| Crystal | Space group | Case | Method | Result |
|---|---|---|---|---|
| MgPdF4 | Cmmm | +2% biaxial strain in the (010) plane, other dimensions held | PET-MAD-S 1.6 (machine-learned potential) | strain-induced change in total energy 7.237 meV/atom; average in-plane stress (tensile positive) 4.426 GPa |
| Bi3Ta2N3O4 | I-4m2 | - | DFT-PBE | DOS near EF (about ±0.4 eV) 0.192 states/eV per atom |